Relaxed structures from a DFT study of Cr at the coincidence interface of Mo(110) with Ti-terminated TiN(111)

They can include metastable forms and reference structures, such as a clean host or a free molecule. Learned potentials proposed many of the starting structures, and made any amorphous part.

A slab (CrMo83N39Ti52, net moment 8.1 μB), relaxed in r2SCAN with the first 40 atoms held:
175
Lattice="7.2762 2.5725 0 -1.819 12.8626 0 0 0 33.65" pbc="T T F"
N 1.835 0.884 12.577
N 0.319 3.456 12.578
N 3.259 3.461 12.578
N 6.189 3.461 12.577
N 1.681 6.017 12.583
N 4.643 6.024 12.578
N 0.082 8.575 12.595
N 3.031 8.578 12.595
N 5.992 8.583 12.59
N -1.424 11.161 12.583
N 1.496 11.155 12.588
N 4.421 11.15 12.592
N 2.935 13.741 12.579
Ti 1.846 2.611 13.77
Ti 4.768 2.605 13.777
Ti 0.226 5.182 13.75
Ti 3.209 5.189 13.752
Ti 6.176 5.189 13.76
Ti 1.546 7.737 13.759
Ti 4.521 7.745 13.751
Ti -0.001 10.304 13.781
Ti 2.92 10.304 13.777
Ti 5.861 10.306 13.769
Ti -1.424 12.889 13.78
Ti 1.472 12.885 13.781
Ti 4.369 12.88 13.781
Mo 1.382 1.33 16.116
Mo 5.931 3.897 16.137
Mo -0.294 6.532 16.12
Mo 2.426 6.517 16.117
Mo 5.132 6.501 16.129
Mo -1.203 9.114 16.118
Mo 1.534 9.121 16.127
Mo 4.26 9.118 16.127
Mo 0.562 11.66 16.099
Mo 3.323 11.675 16.106
Mo 2.311 14.204 16.103
Mo 5.072 14.217 16.098
Mo 0.544 3.909 16.151
Mo 3.229 3.897 16.155
Ti 1.795 2.604 6.5
Ti 4.732 2.603 6.501
Ti 0.252 5.179 6.499
Ti 3.192 5.178 6.499
Ti 6.132 5.177 6.5
Ti 1.647 7.751 6.5
Ti 4.588 7.751 6.499
Ti 0.105 10.322 6.502
Ti 3.043 10.323 6.502
Ti 5.983 10.323 6.501
Ti -1.427 12.893 6.501
Ti 1.509 12.893 6.502
Ti 4.445 12.894 6.502
N 0.342 1.745 7.635
N 3.278 1.745 7.637
N 1.742 4.319 7.634
N 4.68 4.318 7.634
N 0.196 6.888 7.636
N 3.137 6.89 7.635
N 6.078 6.891 7.634
N 1.591 9.459 7.639
N 4.531 9.46 7.637
N 0.055 12.032 7.64
N 2.992 12.032 7.64
N 5.929 12.031 7.64
N 4.395 14.606 7.638
Ti 1.824 0.884 8.855
Ti 0.289 3.459 8.851
Ti 3.228 3.459 8.852
Ti 6.165 3.458 8.854
Ti 1.683 6.03 8.852
Ti 4.625 6.031 8.851
Ti 0.136 8.598 8.857
Ti 3.076 8.599 8.855
Ti 6.017 8.601 8.854
Ti -1.401 11.171 8.857
Ti 1.536 11.169 8.857
Ti 4.473 11.169 8.858
Ti 2.94 13.745 8.856
N 1.789 2.6 10.114
N 4.723 2.6 10.116
N 0.241 5.168 10.114
N 3.186 5.169 10.113
N 6.127 5.171 10.113
N 1.625 7.738 10.118
N 4.571 7.739 10.115
N 0.08 10.311 10.122
N 3.017 10.31 10.122
N 5.958 10.31 10.121
N -1.441 12.889 10.118
N 1.49 12.887 10.12
N 4.422 12.885 10.121
Ti 0.354 1.742 11.386
Ti 3.289 1.742 11.386
Ti 1.744 4.31 11.38
Ti 4.69 4.313 11.383
Ti 0.168 6.869 11.377
Ti 3.118 6.873 11.375
Ti 6.07 6.878 11.376
Ti 1.562 9.44 11.38
Ti 4.5 9.439 11.379
Ti 0.05 12.024 11.383
Ti 2.976 12.02 11.382
Ti 5.905 12.016 11.381
Ti 4.4 14.601 11.385
Mo 2.362 2.641 18.341
Mo 5.093 2.641 18.331
Mo 0.579 7.796 18.343
Mo -0.346 10.374 18.319
Mo 2.389 10.374 18.323
Mo 5.124 10.371 18.331
Mo -1.272 12.935 18.321
Mo 1.46 12.94 18.317
Mo 4.195 12.944 18.316
Mo -0.368 2.645 18.351
Mo 1.465 5.223 18.372
Mo 4.184 5.221 18.363
Mo 3.304 7.796 18.358
Mo 6.024 7.796 18.369
Mo 1.461 1.361 20.56
Mo 0.56 3.93 20.571
Mo 3.288 3.929 20.57
Mo 6.012 3.931 20.568
Mo -0.352 6.512 20.568
Mo 2.38 6.508 20.574
Mo 5.11 6.505 20.574
Mo -1.256 9.084 20.554
Mo 1.471 9.085 20.559
Mo 4.197 9.086 20.564
Mo 0.558 11.655 20.553
Mo 3.291 11.655 20.552
Mo 2.373 14.224 20.555
Mo 5.103 14.226 20.554
Mo -0.359 2.635 22.815
Mo 2.379 2.649 22.795
Mo 5.117 2.662 22.809
Mo 1.469 5.217 22.797
Mo 4.208 5.213 22.808
Mo 0.559 7.795 22.794
Mo 3.289 7.793 22.797
Mo 6.016 7.79 22.797
Mo -0.352 10.37 22.788
Mo 2.378 10.369 22.788
Mo 5.106 10.369 22.793
Mo -1.27 12.947 22.8
Mo 1.469 12.944 22.788
Mo 4.197 12.945 22.787
Mo 1.447 1.365 25.021
Mo 0.551 3.917 25.023
Mo 3.312 3.93 25.025
Cr 6.018 3.933 25.033
Mo -0.354 6.505 25.032
Mo 2.378 6.502 25.031
Mo 5.115 6.481 25.028
Mo -1.262 9.086 25.027
Mo 1.467 9.084 25.03
Mo 4.195 9.081 25.031
Mo 0.558 11.662 25.023
Mo 3.289 11.66 25.026
Mo 2.388 14.242 25.017
Mo 5.099 14.253 25.019
Mo -0.362 2.624 27.11
Mo 2.382 2.649 27.14
Mo 5.126 2.675 27.108
Mo 1.47 5.212 27.141
Mo 4.218 5.206 27.128
Mo 0.555 7.795 27.15
Mo 3.286 7.79 27.145
Mo 6.019 7.789 27.145
Mo -0.354 10.373 27.143
Mo 2.376 10.37 27.149
Mo 4.193 12.947 27.143
Mo -1.276 12.957 27.126
Mo 1.471 12.951 27.139
Mo 5.103 10.369 27.151

A slab (CrMo84N39Ti52, net moment 7.3 μB), relaxed in r2SCAN with the first 40 atoms held:
176
Lattice="7.2762 2.5725 0 -1.819 12.8626 0 0 0 33.65" pbc="T T F"
N 1.835 0.884 12.577
N 0.319 3.456 12.578
N 3.259 3.461 12.578
N 6.189 3.461 12.577
N 1.681 6.017 12.583
N 4.643 6.024 12.578
N 0.082 8.575 12.595
N 3.031 8.578 12.595
N 5.992 8.583 12.59
N -1.424 11.161 12.583
N 1.496 11.155 12.588
N 4.421 11.15 12.592
N 2.935 13.741 12.579
Ti 1.846 2.611 13.77
Ti 4.768 2.605 13.777
Ti 0.226 5.182 13.75
Ti 3.209 5.189 13.752
Ti 6.176 5.189 13.76
Ti 1.546 7.737 13.759
Ti 4.521 7.745 13.751
Ti -0.001 10.304 13.781
Ti 2.92 10.304 13.777
Ti 5.861 10.306 13.769
Ti -1.424 12.889 13.78
Ti 1.472 12.885 13.781
Ti 4.369 12.88 13.781
Mo 1.382 1.33 16.116
Mo 5.931 3.897 16.137
Mo -0.294 6.532 16.12
Mo 2.426 6.517 16.117
Mo 5.132 6.501 16.129
Mo -1.203 9.114 16.118
Mo 1.534 9.121 16.127
Mo 4.26 9.118 16.127
Mo 0.562 11.66 16.099
Mo 3.323 11.675 16.106
Mo 2.311 14.204 16.103
Mo 5.072 14.217 16.098
Mo 0.544 3.909 16.151
Mo 3.229 3.897 16.155
Cr 1.658 11.245 4.373
Ti 1.798 2.598 6.503
Ti 4.734 2.601 6.5
Ti 0.258 5.183 6.486
Ti 3.187 5.187 6.495
Ti 6.138 5.172 6.487
Ti 1.649 7.764 6.496
Ti 4.578 7.753 6.498
Ti 0.125 10.335 6.5
Ti 3.028 10.332 6.519
Ti 5.977 10.327 6.509
Ti -1.419 12.89 6.5
Ti 1.51 12.875 6.519
Ti 4.426 12.879 6.488
N 0.343 1.741 7.631
N 3.281 1.756 7.636
N 1.741 4.316 7.629
N 4.68 4.316 7.625
N 0.195 6.893 7.627
N 3.132 6.892 7.634
N 6.076 6.89 7.623
N 4.542 9.456 7.637
N 5.918 12.029 7.628
N 4.399 14.602 7.626
N 1.591 9.456 7.655
N 0.049 12.033 7.656
N 2.994 12.033 7.666
Ti 0.288 3.457 8.845
Ti 6.165 3.457 8.847
Ti 1.68 6.03 8.848
Ti 4.626 6.031 8.846
Ti 6.019 8.599 8.85
Ti 1.827 0.89 8.86
Ti 3.229 3.461 8.851
Ti 0.13 8.596 8.856
Ti 3.083 8.597 8.861
Ti -1.408 11.164 8.854
Ti 1.53 11.167 8.879
Ti 4.479 11.164 8.862
Ti 2.942 13.755 8.856
N 1.789 2.603 10.113
N 4.723 2.604 10.116
N 0.242 5.167 10.111
N 3.187 5.171 10.111
N 6.128 5.171 10.109
N 1.624 7.738 10.117
N 4.573 7.737 10.115
N 0.075 10.309 10.126
N 3.019 10.307 10.129
N 5.959 10.306 10.123
N -1.441 12.888 10.116
N 1.489 12.891 10.124
N 4.42 12.884 10.121
Ti 0.353 1.743 11.384
Ti 3.289 1.741 11.387
Ti 1.744 4.31 11.378
Ti 4.69 4.314 11.382
Ti 0.168 6.868 11.376
Ti 3.117 6.872 11.373
Ti 6.07 6.878 11.374
Ti 1.562 9.439 11.381
Ti 4.5 9.439 11.38
Ti 0.049 12.024 11.385
Ti 2.976 12.02 11.381
Ti 5.907 12.017 11.38
Ti 4.4 14.601 11.383
Mo 2.362 2.641 18.341
Mo 5.093 2.641 18.331
Mo 0.579 7.797 18.343
Mo -0.346 10.374 18.319
Mo 2.39 10.373 18.323
Mo 5.124 10.371 18.331
Mo -1.272 12.935 18.322
Mo 1.461 12.94 18.317
Mo 4.195 12.944 18.316
Mo -0.368 2.645 18.351
Mo 1.465 5.224 18.371
Mo 4.184 5.221 18.363
Mo 3.304 7.796 18.357
Mo 6.023 7.797 18.369
Mo 1.462 1.359 20.56
Mo 0.561 3.932 20.572
Mo 3.287 3.93 20.57
Mo 6.012 3.93 20.565
Mo -0.352 6.513 20.569
Mo 2.378 6.511 20.572
Mo 5.108 6.507 20.573
Mo -1.256 9.084 20.556
Mo 1.471 9.085 20.561
Mo 4.197 9.086 20.565
Mo 0.56 11.653 20.552
Mo 3.291 11.654 20.553
Mo 2.373 14.223 20.556
Mo 5.105 14.224 20.553
Mo -0.35 2.649 22.802
Mo 2.379 2.648 22.799
Mo 5.108 2.648 22.796
Mo 1.469 5.223 22.801
Mo 4.198 5.223 22.802
Mo 0.559 7.796 22.798
Mo 3.288 7.796 22.799
Mo 6.017 7.796 22.8
Mo -0.351 10.367 22.791
Mo 2.378 10.368 22.793
Mo 5.107 10.369 22.796
Mo -1.259 12.938 22.794
Mo 1.469 12.938 22.792
Mo 4.197 12.939 22.791
Mo 1.47 1.361 25.035
Mo 0.56 3.934 25.041
Mo 3.29 3.934 25.039
Mo 6.018 3.933 25.037
Mo -0.352 6.51 25.04
Mo 2.377 6.509 25.041
Mo 5.107 6.508 25.041
Mo -1.261 9.083 25.035
Mo 1.467 9.084 25.036
Mo 4.195 9.083 25.038
Mo 0.559 11.654 25.032
Mo 3.287 11.655 25.033
Mo 2.379 14.225 25.034
Mo 5.107 14.226 25.033
Mo -0.346 2.65 27.163
Mo 2.382 2.649 27.163
Mo 5.11 2.649 27.162
Mo 1.47 5.223 27.163
Mo 4.2 5.223 27.163
Mo 0.556 7.796 27.162
Mo 3.286 7.796 27.163
Mo 6.016 7.796 27.163
Mo -0.353 10.368 27.161
Mo 2.375 10.368 27.161
Mo 5.103 10.369 27.162
Mo -1.258 12.939 27.161
Mo 1.469 12.939 27.161
Mo 4.196 12.939 27.161

A slab (CrMo84N39Ti52, net moment 7.4 μB), relaxed in r2SCAN with the first 40 atoms held:
176
Lattice="7.2762 2.5725 0 -1.819 12.8626 0 0 0 33.65" pbc="T T F"
N 1.835 0.884 12.577
N 0.319 3.456 12.578
N 3.259 3.461 12.578
N 6.189 3.461 12.577
N 1.681 6.017 12.583
N 4.643 6.024 12.578
N 0.082 8.575 12.595
N 3.031 8.578 12.595
N 5.992 8.583 12.59
N -1.424 11.161 12.583
N 1.496 11.155 12.588
N 4.421 11.15 12.592
N 2.935 13.741 12.579
Ti 1.846 2.611 13.77
Ti 4.768 2.605 13.777
Ti 0.226 5.182 13.75
Ti 3.209 5.189 13.752
Ti 6.176 5.189 13.76
Ti 1.546 7.737 13.759
Ti 4.521 7.745 13.751
Ti -0.001 10.304 13.781
Ti 2.92 10.304 13.777
Ti 5.861 10.306 13.769
Ti -1.424 12.889 13.78
Ti 1.472 12.885 13.781
Ti 4.369 12.88 13.781
Mo 1.382 1.33 16.116
Mo 5.931 3.897 16.137
Mo -0.294 6.532 16.12
Mo 2.426 6.517 16.117
Mo 5.132 6.501 16.129
Mo -1.203 9.114 16.118
Mo 1.534 9.121 16.127
Mo 4.26 9.118 16.127
Mo 0.562 11.66 16.099
Mo 3.323 11.675 16.106
Mo 2.311 14.204 16.103
Mo 5.072 14.217 16.098
Mo 0.544 3.909 16.151
Mo 3.229 3.897 16.155
Cr 1.82 6.109 4.369
Ti 1.797 2.616 6.495
Ti 4.723 2.605 6.499
Ti 0.274 5.192 6.495
Ti 3.179 5.187 6.517
Ti 6.128 5.18 6.508
Ti 1.649 7.732 6.518
Ti 4.568 7.736 6.485
Ti 0.109 10.316 6.504
Ti 3.045 10.322 6.501
Ti 5.991 10.321 6.501
Ti -1.422 12.898 6.488
Ti 1.503 12.903 6.497
Ti 4.45 12.89 6.489
N 0.341 1.75 7.626
N 3.274 1.747 7.637
N 4.692 4.315 7.633
N 6.067 6.889 7.621
N 1.594 9.47 7.638
N 4.535 9.455 7.624
N 0.055 12.03 7.635
N 2.991 12.03 7.631
N 5.93 12.027 7.636
N 4.394 14.605 7.628
N 1.741 4.316 7.65
N 0.189 6.889 7.651
N 3.139 6.891 7.661
Ti 0.283 3.458 8.85
Ti 6.167 3.456 8.85
Ti 6.01 8.593 8.849
Ti 1.822 0.885 8.851
Ti 3.236 3.457 8.857
Ti 1.677 6.028 8.873
Ti 4.631 6.026 8.856
Ti 0.138 8.603 8.862
Ti 3.078 8.609 8.855
Ti -1.401 11.168 8.85
Ti 1.536 11.172 8.856
Ti 4.473 11.168 8.851
Ti 2.942 13.744 8.851
N 1.788 2.6 10.113
N 4.725 2.598 10.115
N 0.237 5.166 10.117
N 3.188 5.167 10.119
N 6.129 5.168 10.114
N 1.625 7.742 10.123
N 4.569 7.738 10.115
N 0.079 10.313 10.121
N 3.017 10.313 10.122
N 5.958 10.308 10.118
N -1.44 12.888 10.116
N 1.491 12.889 10.118
N 4.422 12.885 10.118
Ti 0.354 1.742 11.385
Ti 3.288 1.74 11.384
Ti 1.745 4.308 11.38
Ti 4.69 4.313 11.384
Ti 0.167 6.869 11.379
Ti 3.118 6.874 11.374
Ti 6.071 6.88 11.376
Ti 1.562 9.439 11.381
Ti 4.501 9.44 11.377
Ti 0.05 12.023 11.381
Ti 2.977 12.02 11.38
Ti 5.904 12.016 11.38
Ti 4.4 14.601 11.382
Mo 2.362 2.641 18.341
Mo 5.093 2.642 18.331
Mo 0.579 7.797 18.343
Mo -0.346 10.374 18.319
Mo 2.39 10.374 18.323
Mo 5.124 10.372 18.331
Mo -1.271 12.935 18.322
Mo 1.461 12.94 18.317
Mo 4.195 12.945 18.316
Mo -0.367 2.645 18.351
Mo 1.465 5.224 18.371
Mo 4.184 5.222 18.363
Mo 3.304 7.797 18.357
Mo 6.024 7.797 18.369
Mo 1.463 1.36 20.56
Mo 0.561 3.932 20.572
Mo 3.287 3.931 20.569
Mo 6.012 3.931 20.565
Mo -0.352 6.513 20.569
Mo 2.378 6.511 20.572
Mo 5.109 6.508 20.573
Mo -1.256 9.084 20.556
Mo 1.471 9.086 20.561
Mo 4.197 9.086 20.565
Mo 0.561 11.653 20.552
Mo 3.292 11.655 20.553
Mo 2.374 14.223 20.556
Mo 5.105 14.224 20.553
Mo 2.38 2.649 22.799
Mo 5.109 2.649 22.796
Mo -0.349 2.65 22.802
Mo 1.47 5.224 22.801
Mo 4.198 5.223 22.802
Mo 0.56 7.797 22.798
Mo 3.288 7.797 22.799
Mo 6.017 7.797 22.8
Mo -0.351 10.368 22.791
Mo 2.378 10.369 22.793
Mo 5.107 10.369 22.796
Mo -1.259 12.939 22.794
Mo 1.469 12.939 22.792
Mo 4.197 12.94 22.791
Mo 1.471 1.362 25.036
Mo 0.561 3.935 25.041
Mo 3.29 3.935 25.039
Mo 6.019 3.934 25.038
Mo -0.351 6.511 25.04
Mo 2.378 6.51 25.041
Mo 5.107 6.509 25.041
Mo -1.261 9.084 25.035
Mo 1.467 9.085 25.036
Mo 4.196 9.084 25.038
Mo 0.56 11.655 25.032
Mo 3.288 11.656 25.033
Mo 2.38 14.225 25.034
Mo 5.108 14.226 25.033
Mo 2.383 2.65 27.163
Mo 5.111 2.65 27.162
Mo -0.346 2.651 27.163
Mo 1.471 5.224 27.163
Mo 4.201 5.224 27.163
Mo 0.557 7.797 27.162
Mo 3.286 7.797 27.162
Mo 6.017 7.797 27.163
Mo -0.353 10.369 27.161
Mo 2.375 10.369 27.161
Mo 5.104 10.37 27.162
Mo -1.257 12.94 27.161
Mo 1.47 12.94 27.161
Mo 4.196 12.94 27.161

A slab (CrMo84N39Ti52, net moment 4.8 μB), relaxed in r2SCAN with the first 40 atoms held:
176
Lattice="7.2762 2.5725 0 -1.819 12.8626 0 0 0 33.65" pbc="T T F"
N 1.835 0.884 12.577
N 0.319 3.456 12.578
N 3.259 3.461 12.578
N 6.189 3.461 12.577
N 1.681 6.017 12.583
N 4.643 6.024 12.578
N 0.082 8.575 12.595
N 3.031 8.578 12.595
N 5.992 8.583 12.59
N -1.424 11.161 12.583
N 1.496 11.155 12.588
N 4.421 11.15 12.592
N 2.935 13.741 12.579
Ti 1.846 2.611 13.77
Ti 4.768 2.605 13.777
Ti 0.226 5.182 13.75
Ti 3.209 5.189 13.752
Ti 6.176 5.189 13.76
Ti 1.546 7.737 13.759
Ti 4.521 7.745 13.751
Ti -0.001 10.304 13.781
Ti 2.92 10.304 13.777
Ti 5.861 10.306 13.769
Ti -1.424 12.889 13.78
Ti 1.472 12.885 13.781
Ti 4.369 12.88 13.781
Mo 1.382 1.33 16.116
Mo 5.931 3.897 16.137
Mo -0.294 6.532 16.12
Mo 2.426 6.517 16.117
Mo 5.132 6.501 16.129
Mo -1.203 9.114 16.118
Mo 1.534 9.121 16.127
Mo 4.26 9.118 16.127
Mo 0.562 11.66 16.099
Mo 3.323 11.675 16.106
Mo 2.311 14.204 16.103
Mo 5.072 14.217 16.098
Mo 0.544 3.909 16.151
Mo 3.229 3.897 16.155
Cr 5.699 11.896 4.357
Ti 1.794 2.598 6.498
Ti 4.738 2.6 6.509
Ti 0.246 5.189 6.499
Ti 3.189 5.186 6.482
Ti 6.137 5.17 6.49
Ti 1.637 7.759 6.497
Ti 4.587 7.759 6.505
Ti 0.078 10.301 6.498
Ti 3.063 10.332 6.471
Ti 5.985 10.346 6.535
Ti -1.426 12.881 6.493
Ti 1.507 12.892 6.5
Ti 4.457 12.887 6.534
N 0.341 1.742 7.628
N 3.281 1.744 7.63
N 1.739 4.317 7.624
N 4.677 4.316 7.627
N 0.207 6.888 7.638
N 3.135 6.894 7.624
N 6.075 6.888 7.627
N 1.596 9.457 7.623
N 4.524 9.458 7.637
N 0.054 12.034 7.634
N 2.983 12.026 7.643
N 4.396 14.614 7.642
N 5.93 12.033 7.698
Ti 1.826 0.886 8.849
Ti 0.287 3.46 8.847
Ti 3.226 3.457 8.847
Ti 6.167 3.458 8.85
Ti 1.686 6.029 8.847
Ti 4.625 6.03 8.845
Ti 3.072 8.6 8.848
Ti 1.534 11.163 8.846
Ti 0.145 8.591 8.871
Ti 6.02 8.601 8.857
Ti -1.402 11.182 8.871
Ti 4.463 11.161 8.87
Ti 2.938 13.747 8.861
N 1.789 2.601 10.112
N 4.723 2.602 10.116
N 0.242 5.165 10.112
N 3.187 5.168 10.11
N 6.127 5.173 10.11
N 1.629 7.736 10.121
N 4.57 7.738 10.114
N 0.081 10.311 10.126
N 3.013 10.306 10.123
N 5.958 10.308 10.127
N -1.441 12.893 10.12
N 1.487 12.886 10.117
N 4.419 12.886 10.127
Ti 0.354 1.742 11.382
Ti 3.289 1.743 11.386
Ti 1.743 4.31 11.378
Ti 4.69 4.313 11.38
Ti 0.169 6.866 11.377
Ti 3.118 6.873 11.372
Ti 6.07 6.877 11.375
Ti 1.563 9.441 11.38
Ti 4.501 9.437 11.379
Ti 0.052 12.024 11.382
Ti 2.975 12.021 11.381
Ti 5.905 12.016 11.383
Ti 4.398 14.601 11.387
Mo 2.362 2.641 18.341
Mo 5.093 2.641 18.331
Mo 0.579 7.797 18.343
Mo -0.346 10.374 18.319
Mo 2.39 10.373 18.323
Mo 5.124 10.371 18.331
Mo -1.272 12.935 18.322
Mo 1.461 12.94 18.317
Mo 4.195 12.944 18.316
Mo -0.367 2.645 18.351
Mo 1.465 5.224 18.371
Mo 4.184 5.221 18.363
Mo 3.304 7.796 18.357
Mo 6.023 7.797 18.369
Mo 1.463 1.359 20.56
Mo 0.561 3.932 20.572
Mo 3.287 3.93 20.569
Mo 6.012 3.93 20.565
Mo -0.352 6.513 20.569
Mo 2.378 6.511 20.572
Mo 5.108 6.507 20.573
Mo -1.256 9.084 20.556
Mo 1.471 9.085 20.561
Mo 4.197 9.086 20.565
Mo 0.561 11.653 20.552
Mo 3.291 11.654 20.553
Mo 2.373 14.223 20.556
Mo 5.105 14.224 20.553
Mo -0.35 2.649 22.802
Mo 2.379 2.649 22.799
Mo 5.108 2.648 22.796
Mo 1.469 5.223 22.801
Mo 4.198 5.223 22.802
Mo 0.559 7.796 22.798
Mo 3.288 7.796 22.799
Mo 6.017 7.796 22.8
Mo -0.351 10.368 22.791
Mo 2.378 10.368 22.793
Mo 5.107 10.369 22.796
Mo -1.259 12.938 22.794
Mo 1.469 12.938 22.792
Mo 4.197 12.939 22.791
Mo 1.47 1.362 25.036
Mo 0.56 3.935 25.041
Mo 3.29 3.934 25.039
Mo 6.019 3.934 25.038
Mo -0.352 6.51 25.04
Mo 2.378 6.509 25.041
Mo 5.107 6.508 25.041
Mo -1.261 9.083 25.035
Mo 1.467 9.084 25.036
Mo 4.195 9.083 25.038
Mo 0.559 11.654 25.032
Mo 3.287 11.655 25.033
Mo 2.379 14.225 25.034
Mo 5.107 14.226 25.033
Mo -0.346 2.65 27.163
Mo 2.382 2.649 27.163
Mo 5.11 2.649 27.162
Mo 1.471 5.224 27.163
Mo 4.201 5.223 27.163
Mo 0.556 7.796 27.162
Mo 3.286 7.796 27.162
Mo 6.016 7.796 27.163
Mo -0.353 10.368 27.161
Mo 2.375 10.369 27.161
Mo 5.103 10.369 27.162
Mo -1.258 12.939 27.161
Mo 1.469 12.939 27.161
Mo 4.196 12.94 27.161

A slab (CrMo84N39Ti52, net moment 11.5 μB), relaxed in r2SCAN with the first 40 atoms held:
176
Lattice="7.2762 2.5725 0 -1.819 12.8626 0 0 0 33.65" pbc="T T F"
N 1.835 0.884 12.577
N 0.319 3.456 12.578
N 3.259 3.461 12.578
N 6.189 3.461 12.577
N 1.681 6.017 12.583
N 4.643 6.024 12.578
N 0.082 8.575 12.595
N 3.031 8.578 12.595
N 5.992 8.583 12.59
N -1.424 11.161 12.583
N 1.496 11.155 12.588
N 4.421 11.15 12.592
N 2.935 13.741 12.579
Ti 1.846 2.611 13.77
Ti 4.768 2.605 13.777
Ti 0.226 5.182 13.75
Ti 3.209 5.189 13.752
Ti 6.176 5.189 13.76
Ti 1.546 7.737 13.759
Ti 4.521 7.745 13.751
Ti -0.001 10.304 13.781
Ti 2.92 10.304 13.777
Ti 5.861 10.306 13.769
Ti -1.424 12.889 13.78
Ti 1.472 12.885 13.781
Ti 4.369 12.88 13.781
Mo 1.382 1.33 16.116
Mo 5.931 3.897 16.137
Mo -0.294 6.532 16.12
Mo 2.426 6.517 16.117
Mo 5.132 6.501 16.129
Mo -1.203 9.114 16.118
Mo 1.534 9.121 16.127
Mo 4.26 9.118 16.127
Mo 0.562 11.66 16.099
Mo 3.323 11.675 16.106
Mo 2.311 14.204 16.103
Mo 5.072 14.217 16.098
Mo 0.544 3.909 16.151
Mo 3.229 3.897 16.155
Ti 1.795 2.604 6.5
Ti 4.732 2.603 6.501
Ti 0.252 5.179 6.499
Ti 3.193 5.178 6.499
Ti 6.132 5.177 6.5
Ti 1.647 7.751 6.5
Ti 4.588 7.751 6.499
Ti 0.105 10.322 6.502
Ti 3.043 10.323 6.502
Ti 5.983 10.323 6.501
Ti -1.427 12.893 6.501
Ti 1.509 12.893 6.502
Ti 4.445 12.894 6.502
N 0.342 1.745 7.635
N 3.278 1.745 7.637
N 1.742 4.319 7.633
N 4.68 4.318 7.634
N 0.196 6.888 7.636
N 3.137 6.89 7.635
N 6.078 6.891 7.634
N 1.591 9.459 7.639
N 4.531 9.46 7.637
N 0.055 12.032 7.64
N 2.991 12.032 7.64
N 5.929 12.031 7.64
N 4.395 14.606 7.638
Ti 1.824 0.884 8.855
Ti 0.289 3.459 8.851
Ti 3.228 3.459 8.852
Ti 6.165 3.458 8.854
Ti 1.683 6.029 8.852
Ti 4.625 6.031 8.851
Ti 0.136 8.598 8.857
Ti 3.076 8.599 8.855
Ti 6.017 8.601 8.854
Ti -1.401 11.171 8.857
Ti 1.536 11.17 8.857
Ti 4.473 11.169 8.858
Ti 2.94 13.745 8.856
N 1.789 2.6 10.114
N 4.723 2.6 10.116
N 0.242 5.168 10.114
N 3.186 5.169 10.113
N 6.127 5.171 10.113
N 1.625 7.738 10.118
N 4.571 7.739 10.115
N 0.079 10.311 10.122
N 3.017 10.31 10.122
N 5.958 10.31 10.121
N -1.441 12.889 10.117
N 1.49 12.887 10.12
N 4.422 12.885 10.121
Ti 0.354 1.743 11.386
Ti 3.289 1.742 11.386
Ti 1.744 4.31 11.38
Ti 4.69 4.313 11.383
Ti 0.168 6.869 11.377
Ti 3.118 6.873 11.375
Ti 6.07 6.878 11.376
Ti 1.562 9.44 11.381
Ti 4.5 9.439 11.379
Ti 0.05 12.024 11.383
Ti 2.977 12.02 11.382
Ti 5.905 12.016 11.381
Ti 4.4 14.601 11.385
Mo 2.362 2.64 18.343
Mo 5.093 2.641 18.331
Mo 0.579 7.796 18.343
Mo -0.346 10.374 18.318
Mo 2.39 10.373 18.323
Mo 5.123 10.372 18.331
Mo -1.271 12.935 18.322
Mo 1.462 12.94 18.316
Mo 4.195 12.944 18.315
Mo -0.367 2.645 18.352
Mo 1.465 5.223 18.372
Mo 4.184 5.221 18.364
Mo 3.304 7.796 18.358
Mo 6.023 7.797 18.37
Mo 1.463 1.361 20.559
Mo 0.561 3.932 20.573
Mo 3.287 3.931 20.57
Mo 6.013 3.931 20.565
Mo -0.353 6.511 20.568
Mo 2.377 6.51 20.573
Mo 5.108 6.506 20.573
Mo -1.257 9.082 20.557
Mo 1.471 9.085 20.561
Mo 4.195 9.085 20.566
Mo 0.562 11.654 20.552
Mo 3.291 11.654 20.553
Mo 2.375 14.223 20.557
Mo 5.105 14.224 20.554
Mo -0.349 2.649 22.803
Mo 2.379 2.65 22.799
Mo 5.106 2.65 22.794
Mo 1.468 5.223 22.803
Mo 4.198 5.222 22.803
Mo 0.56 7.796 22.798
Mo 3.29 7.794 22.798
Mo 6.017 7.794 22.8
Mo -0.351 10.368 22.788
Mo 2.377 10.367 22.791
Mo 5.106 10.368 22.795
Mo -1.259 12.938 22.793
Mo 1.469 12.939 22.791
Mo 4.198 12.94 22.789
Mo 1.482 1.361 25.037
Mo 0.561 3.934 25.045
Mo 3.292 3.933 25.04
Mo 6.022 3.935 25.037
Mo -0.363 6.51 25.041
Mo 2.374 6.507 25.04
Mo 5.105 6.508 25.042
Mo -1.26 9.085 25.029
Mo 1.455 9.07 25.017
Mo 4.194 9.079 25.036
Mo 0.559 11.652 25.026
Mo 3.287 11.655 25.022
Mo 2.381 14.229 25.031
Mo 5.119 14.239 25.013
Mo -0.346 2.649 27.164
Mo 2.391 2.643 27.171
Mo 5.103 2.652 27.174
Mo 1.47 5.223 27.164
Mo 4.201 5.222 27.168
Mo 0.546 7.797 27.156
Mo 3.293 7.792 27.173
Mo 6.008 7.801 27.171
Mo 2.357 10.34 27.166
Mo -0.352 10.367 27.181
Mo 5.09 10.373 27.208
Mo -1.246 12.937 27.155
Mo 1.484 12.935 27.207
Mo 4.217 12.967 27.166
Cr 3.288 11.654 29.223
